Simulation summary

Formula & Space group & Theory & Debye temperature from elastic constants [K] \\
\hline
Cd$_{3}$Se$_{2}$Te$_{3}$Zn$_{2}$ & Cm, #8 & HSE06 hybrid DFT & 196.2 \\